DFT results

Task: estimate the r2SCAN result for a substitutional Be impurity at the Si site (Be_Si) in cubic Mo3Si (space group Pm-3n, no. 223).
Answer: Be Bader charge 0.83 e, magnetic moment on the Be atom 0 μB, Ω_rel -2.4 Å³ and shortest Be-Mo interatomic distance 2.71 Å

Task: estimate the r2SCAN result for Be diffusing by the vacancy mechanism in hexagonal HfB2 (space group P6/mmm, no. 191) (on Hf's site, paired with a vacancy of Hf).
Answer: Bader atomic charge of beryllium in the transition-state configuration 1.48 e, transition-state beryllium magnetic moment 0 μB, relaxation volume at the saddle point -1.4 Å³, minimum Be-B distance at the transition state 2.06 Å and minimum Be-Hf distance at the transition state 2.53 Å

Q: What does r2SCAN give for the P-Be pair (P_In–Be_In) in zinc-blende InP (space group F-43m, no. 216) (charge +1, atom: Be with 4 P at 2.19 to 2.49 Å, part of the defect)?
A: The QTAIM atomic charge of Be in the ground state is 1.56 e.

Task: estimate the r2SCAN result for an extra Be atom in porous OSG (SiCOH) with CH3:Si = 2:3 (charge 0, mean over cells' lowest sites) (remark: the glass is a bond-switching model).
Answer: q_Bader(Be) 1.75 e and net spin magnetization 0.0 μB

Task: estimate the r2SCAN result for Be migration by the vacancy mechanism in RuSi (space group Pm-3m) (on Si's site, paired with a vacancy of Si).
Answer: Bader atomic charge of beryllium in the transition-state configuration 1.52 e, transition-state beryllium magnetic moment 0 μB, relaxation volume at the saddle point -2.9 Å³, minimum Be-Ru distance at the transition state 2.52 Å and minimum Be-Si distance at the transition state 2.80 Å

Q: What does r2SCAN give for a substitutional Be impurity at the C site (Be_C) in trigonal W2C (space group P-31m, no. 162) (the lowest of the inequivalent sites)?
A: The Be Bader charge is 1.09 e, the magnetic moment on the Be atom is 0 μB, the Ω_rel is 3.3 Å³ and the shortest Be-W interatomic distance is 2.18 Å.

Task: estimate the r²SCAN (VASP) result for beryllium on a boron site at a coherent twin boundary (CTB) on (111) in cubic BP (space group F-43m, no. 216) (a rotation twin, charge -1).
Answer: net atomic charge of Be from Bader analysis, site nearest the fault plane 1.5 e, d_min(Be–P) at the site closest to the fault plane 2.038 Å, distance of the Be atom from its nominal position when occupying the site nearest the fault plane 0.00 Å, net atomic charge of Be from Bader analysis, far from the fault 1.5 e, smallest beryllium–phosphorus separation well away from the fault 2.037 Å and off-center displacement of Be far from the fault 0.00 Å

Task: estimate the r2SCAN result for interstitial Be in Pd2Si (space group P-62m).
Answer: Be Bader charge 1.49 e, magnetic moment on the Be atom 0 μB, Ω_rel 9.0 Å³, shortest Be-Pd interatomic distance 2.30 Å and shortest Be-Si interatomic distance 2.43 Å